First-principles data

## IrO2 (space group P42/mnm, no. 136), K_{Ir}
RPBE on r2SCAN geometries results
remark: not checked against measurements
solution energy of K relative to bulk K and bulk Ir: 2.08 eV

## baddeleyite (ZrO2), Os_{Zr}, charge +1, spin 3/2, about C1 symmetry, nucleus: Os with 6 O at 1.90 to 2.04 Å, part of the defect and with the most spin
HSE06 hybrid DFT results
net spin within the atom's Voronoi cell: 2.122 electrons
l = 0 projected spin population in the atom's PAW sphere: 0.116 electrons
p-projected spin magnetization within the atom's PAW sphere: 0.018 electrons
N_d↑ − N_d↓ in the atom's PAW sphere: 2.119 electrons
f-orbital spin population in the atom's PAW sphere: -0.016 electrons

## rutile TiO2 (space group P42/mnm, no. 136), Mo_{Ti}, charge -1, spin 3/2, about D2h symmetry
DD-PBE0 on HSE06 geometries results
total spin-up minus spin-down population of the Mo atoms: 2.05 electrons
total spin-up minus spin-down population of the O atoms: 0.37 electrons
total spin-up minus spin-down population of the Ti atoms: 0.58 electrons

## hexagonal La2O3, Ge_{La}, charge -2, spin 1/2, about C1 symmetry, nucleus: O with 1 Ge at 1.98 Å and 5 La at 2.61 to 2.97 Å, 1.98 Å from the atom with the most spin
r2SCAN on HSE06 geometries results
remark: this charge is never the stable one; in a test radical the isotropic part was over 25% off the all-electron value
isotropic hyperfine interaction with the oxygen-17 nucleus: -11.1 MHz
electron–nuclear dipolar coupling constant T for ¹⁷O (A∥ = A_iso + 2T): -6.90 MHz